Within MACE-MPA-0 (machine-learned potential), a neutral As-on-P antisite (As_{P}) (site 2 of 3) in Nb6AsP5 (space group C2, no. 5) (36-atom cell, from the pure elements) is found to have a defect formation enthalpy ΔHf of 0.68 eV.